Calculated properties

Formula, Space group, System, Theory, Remark, Result
HfZr4SSe9, Cm, -, PET-MAD-S 1.6+D3(BJ) (machine-learned potential), -, Hill-averaged shear modulus GH 23.16 GPa; E_Hill 57.15 GPa; ω_max(Γ) of the simulation cell 295.0 1/cm; alloy formation enthalpy from the Cm parent compounds Hf5SSe9 and Zr5SSe9 -0.562 meV atom⁻¹; VRH Poisson's ratio 0.234
Al7As5Sb2, I-4m2, -, hybrid DFT (HSE06), -, theoretical maximum gap around the Fermi energy 1.659 eV; theoretical occupied-unoccupied gap 1.659 eV
MgPdGa, -, "film, in (10-10) orientation,, about 8 Å thick (on the ordered crystal's own axes), with Al for the outermost Ga", HISS, -, workfunction 4.29 eV
LaCuHf2N4, Cmcm, "P substituting for N (next to 4 Hf), 1 in 16", r2SCAN+SOC, doubtful: it includes the strain energy of another functional's geometry, substitution energy 1.81 eV
Mg2LaPd, Cmcm, -, hybrid DFT (HSE06), -, electronic density of states near the Fermi level (within about 0.4 eV) 0.467 states/eV per atom
YRh4Ga6, P-6m2, "Fe(Rh) defect (10-fold site), 1 in 12", r2SCAN+rVV10, doubtful: it includes the strain energy of another functional's geometry, substitution energy 2.31 eV
(010)-oriented Sc2Te3 surface, P21/m, 10.1 Å film, DFT (r2SCAN), -, surface energy per unit area 0.60 J m-2
TaNb, Fd-3m, "Ti(Nb) defect, 1 in 16", r2SCAN+SOC, -, substitution energy 0.12 eV
(100)-oriented Na2TlPS4 surface, I-42m, 10.6 Å film, hybrid DFT (HSE06), -, ionisation energy 6.16 eV
LaAu4AgGa2, R-3m, -, hybrid DFT (HSE06), -, electronic density of states near the Fermi level (within about 0.4 eV) 0.303 states/eV per atom
MgSc6Sn, P-6m2, -, hybrid DFT (HSE06), -, electronic density of states near the Fermi level (within about 0.4 eV) 1.081 states/eV per atom
MgMn2Cl6, C2/m, "Vac(Mg)^{0} defect, 36-atom cell", BEEF-vdW, not the ground state, M_tot per cell 38 Bohr magnetons; maximum local spin moment 4.479 Bohr magnetons
Sn3Se3S, -, "neutral Se-on-Sn antisite (next to 2 S and 2 Se) in a sheet, 28-atom cell", DFT (PBEsol), -, theoretical occupied-unoccupied gap 0.096 eV
V7Ir, I4/mmm, "Mo(V) defect (site 2 of 3), 1 in 28", hybrid DFT (HSE06), doubtful: it includes the strain energy of another functional's geometry, substitution energy -0.13 eV
Ga7P3Sb4, Cm, "P(Ga)^{0} defect (site 4 of 7), 42-atom cell, from the pure elements", PET-MAD-S 1.6 (machine-learned potential), -, E_f 1.96 eV
MgAl2Se4, I-4, "neutral Mg vacancy, 35-atom cell", DD-r2SCANH, -, theoretical maximum gap around the Fermi energy 3.068 eV; theoretical occupied-unoccupied gap 0.000 eV; M_tot per cell 2 Bohr magnetons; maximum local spin moment 0.269 Bohr magnetons
(100)-oriented CrB-type LaGa surface, -, 8.9 Å film, DFT (PBEsol), -, electronic density of states near the Fermi level (within about 0.2 eV) 0.952 states/eV per atom
Nb4N5, I4/m, "P(N) defect (4-fold site), 5% P", r2SCAN+SOC, -, electronic density of states near the Fermi level (within about 0.4 eV) 0.264 states/eV per atom
OsSi, Pm-3m, -, vdW-DF3-opt2, -, electronic density of states near the Fermi level (within about 0.4 eV) 0.166 states/eV per atom
Sc3ZrSb2, P-4m2, "Zr(Sc)^{0} defect (5-fold site), 24-atom cell, from the pure elements", DFT (r2SCAN), -, E_f 0.49 eV
rocksaline MgMoN2, -, "Ge(Mg) defect, 1 in 8", DFT (r2SCAN), -, substitution energy 4.94 eV
W2Re2SSe7, P1, "W(Se)^{0} defect (site 3 of 7), 24-atom cell", r2SCAN+rVV10, -, average outward displacement of the defect's nearest neighbors 0.039 Å; maximum host-atom displacement 0.344 Å
ScCuZrSe4, Imma, "Ti substituting for Sc, 1 in 4", OFR2, "doubtful: the moment doesn't fit the electron count, so bands are partly filled on this k-mesh", M_tot per cell 0.671 Bohr magnetons; maximum local spin moment 0.456 Bohr magnetons
Ag2WSe4, I-42m, -, vdW-DF3-opt1, -, theoretical minimum direct band gap 1.322 eV
InGa5P3As3, Pmm2, "neutral P vacancy (next to 3 Ga and 1 In), 24-atom cell", TASK, doubtful, M_tot per cell 0.444 Bohr magnetons; maximum local spin moment 0.081 Bohr magnetons
β-As2Te3, R-3m, "sheet, 3 layers", DFT-LDA, -, cleavage energy 0.35 J m-2
AgCdInS3, Cm, -, DFT (r2SCAN), -, me* 0.13 m_0
Sr2Ni2As2N, C2/m, "Ge(As) defect, 1 in 8", PBEsol+DMFT, -, largest persistent d-electron local moment in the paramagnet 0.104 Bohr magnetons; max. instantaneous d moment 1.081 Bohr magnetons
(100)-oriented LuZnSn2 surface, P4/nmm, 4.3 Å film, DFT (r2SCAN), -, mean distance to the closest neighbouring atom 2.799 Å; slab thickness d between the centres of the outermost atoms 3.169 Å; smallest interatomic separation 2.663 Å
MgZrAl, -, "film, in (10-10) orientation,, about 14 Å thick (on the ordered crystal's own axes), with In for the outermost Al", DFT (r2SCAN), -, workfunction 4.00 eV
Mg3Zn5O8, R3m, "Sb substituting for Mg (site 3 of 3), 1 in 9", hybrid DFT (HSE06), doubtful: it includes the strain energy of another functional's geometry, substitution energy 6.60 eV
In, I4/mmm, "Hg(In) defect, 1 in 32", DFT (r2SCAN), -, substitution energy 0.06 eV